TaCr2 (Fd-3m), +2.25% biaxial strain in the (111) plane
functional: DFT-PBEsol
computed band gap: 0.00 eV